Within PET-MAD-S 1.6 (machine-learned potential), Ti3Mo3AgAl in No. 146 is found to have a ΔE_f of -0.07 eV atom⁻¹.
Within PET-OMAD-S (machine-learned potential), Mo3In in Pm-3n is found to have a ΔE_f of 0.15 eV atom⁻¹.
Cu2GaAlOSe3 in P1 was studied in DFT-LDA, where its ΔE_f equals -0.78 eV atom⁻¹.
Within PET-OMat-S (machine-learned potential), Cu2InAlSe4 in No. 82 is found to have a ΔE_f of -0.53 eV atom⁻¹.
Within PET-OMAD-S (machine-learned potential), SrAgCuZn in No. 160 is found to have a ΔE_f of -0.14 eV atom⁻¹.
Within PET-OMAD-S (machine-learned potential), Al2B3P4As in No. 160 is found to have a ΔE_f of -0.20 eV atom⁻¹.
ordered MgS0.8Se0.2 in No. 139 was studied in DFT-LDA, where its ΔE_f equals -1.53 eV atom⁻¹.
TiIrRhIn in No. 119 was studied in DFT (PBEsol), where its ΔE_f equals -0.64 eV atom⁻¹.
Within PET-OMat-S (machine-learned potential), KCaI3 in R-3 is found to have a ΔE_f of -1.69 eV atom⁻¹.
BaTiRuAs2 in No. 119 was studied in mBEEF, where its ΔE_f equals -0.95 eV atom⁻¹.
Within r2SCAN+D3(BJ)-ATM, LaPd2Ga in P63/mmc is found to have a ΔE_f of -0.87 eV atom⁻¹.
Within SCAN+rVV10, BaGe2Si2 in P-3m1 (remark: doubtful: it includes the strain energy of another functional's geometry) is found to have a ΔE_f of -0.16 eV atom⁻¹.